Computed values

Calculations on BaSrCa$_{2}$Sb$_{2}$O (I4mm) (-1.2% biaxial strain in the (001) plane) with r2SCAN yield an energy relative to the unstrained cell of 2.882 meV/atom and a mean in-plane stress, positive in tension of -1.338 GPa.
With r2SCAN+SOC, we obtain for LuCuIn$_{3}$ (I4mm) a formation energy of -0.22 eV per atom.